First-principles data

Formula  Space group  Method  ε2 at 0.5 eV excluding the intraband (Drude) term  ε2 at 0.75 eV excluding the intraband (Drude) term  ε2 at 1 eV excluding the intraband (Drude) term  ε2 at 1.25 eV excluding the intraband (Drude) term  ε2 at 1.5 eV excluding the intraband (Drude) term  ε2 at 2 eV excluding the intraband (Drude) term
Y5W2C7  Cmmm  r2SCAN meta-GGA  25  15  16  16  15  12